Computed values

r²SCAN+rVV10 run on H-covered Si(001)-2×1, neutral Sb atom on Si's site, 2.36 nm² cell finished: mean length of the Sb atom's bonds to the host (in the second atomic layer) = 2.61 Å, mean length of the Sb atom's bonds to the host (in the top atomic layer, without that site's H) = 2.63 Å